First-principles data

Task: estimate the HSE06 result for the complex formed by zirconium on the silicon site and an interstitial sodium atom in α-quartz SiO2 (charge 0, spin 1/2, about C1 symmetry, nucleus: O with 2 Si at 1.62 to 1.63 Å, 3.32 Å from the atom with the most spin) (remark: this charge is never the stable one).
Answer: principal ¹⁷O hyperfine value (smallest in size) -8.65 MHz, principal ¹⁷O hyperfine value (middle in size) -8.81 MHz, principal ¹⁷O hyperfine value (largest in size) -12.8 MHz and core-polarization part of the isotropic ¹⁷O hyperfine coupling 0.77 MHz

Q: What does HSE06 on r2SCAN geometries give for an In atom (bonded to 6 O; 3.20 Å from the defect) at interstitial H (charge +1; as a hydroxyl; nearest metals Zn at 2.3 Å, Zn at 2.4 Å, Zn at 2.5 Å, Zn at 2.6 Å and Zn at 3.1 Å) in amorphous In-Zn-O with In:Zn = 1:5 (remark: such values missed their lab check, which had only other elements; a learned potential made the glass)?
A: The quadrupole coupling C_Q of ¹¹⁵In is -256 MHz.

Task: estimate the optB88-vdW//rev-vdW-DF2 result for Ni(CH3)Cl(ads) → NiCl(ads) + CH3(ads) on Ni2Al3(10-11) with Al termination (remark: this method puts whole depositions too far uphill).
Answer: reaction energy (each species adsorbed separately) -0.39 eV

Task: estimate the r2SCAN+rVV10 result for Re on Ge's site in Ge4Se3S (P-1) (an ordered alloy, on the 2i site with 1 S + 2 Se neighbours at a mean 2.53 Å) (remark: the spin is unsure).
Answer: unpaired electrons (charge +1) 2, unpaired electrons (charge 0) 1, unpaired electrons (charge -1) 0.0, local moment on the Re atom (charge +1, in its PAW sphere) 1.37 μB and local moment on the Re atom (charge 0, in its PAW sphere) 0.80 μB

Task: estimate the r2SCAN ΔSCF on r2SCAN+rVV10 geometries result for a C atom (bonded to 3 H and C; C-C 1.52 Å) of intact adsorbed SiH3(NiPr2) on clean GaN(10-10) (coverage 1.01 × 10¹⁴ cm⁻²) (remark: its lab check passed, but had no case like this; at best metastable, as a reacted form is lower).
Answer: core-level C 1s binding energy (from the vacuum level of the adsorbate-free surface, calibrated to one measured line) 290.04 eV

Q: What does r2SCAN give for Ge on Al's site next to Zr on Al's site in wurtzite AlN (P63mc) (in its lowest form at each charge) (remark: not checked against measurements)?
A: The transition level above valence band (0/-1) is 3.87 eV, the pressure coefficient of the transition level's height above the valence band (0/-1) is 7 meV/GPa and the pressure coefficient of the transition level's depth below the conduction band (0/-1) is 36 meV/GPa.

Q: What does PBEsol on r2SCAN+rVV10 geometries give for a shorted ZrO2 FeCAP (Pca21 phase, (001) orientation) with CoAl(110) on both sides (8 cation layers thick, CsCl-type CoAl strained to match the film, abrupt interfaces, single domain, polarization referenced to cubic fluorite) (remark: not checked against measurements; the electrode is strained by up to 6.5%; sensitive to spin)?
A: The out-of-plane electric field in the film (negative if it opposes the polarization) is 6.0 MV/cm.

Q: What does PBEsol + non-self-consistent spin-orbit coupling on rescaled r2SCAN geometries give for a freestanding (110) thin film (t = 0.71 nm) of tetragonal Al3Zr (I4/mmm) (D0₂₃, 5 atomic layers, symmetric Al termination)?
A: The density of states at the Fermi level is 0.568 states/(eV atom).